First-principles data

r2SCAN meta-GGA gives NaCd2InTe4 (#121) an electronic permittivity by r2SCAN of 6.63.